{"formula": "underdense amorphous InGaZnO₄ of density 5.53 g/cm³", "case": "O atom (bonded to 1 In, 2 Ga and 1 Zn; 3.96 Å from the defect) at interstitial H (charge -1; as a hydroxyl; nearest metals Ga at 2.4 Å, Zn at 2.5 Å, Zn at 2.5 Å, Zn at 2.9 Å and Ga at 3.1 Å)", "xc": "HSE06 on r²SCAN geometries", "remark": "such values missed their lab check; a learned potential made the glass; it may ionize in a larger cell; metals trap two of the electrons, and in HSE06 such forms are almost never as stable as charge +1; includes a lasting rearrangement of the glass", "quadrupole coupling C_Q of ¹⁷O [MHz]": 2.69}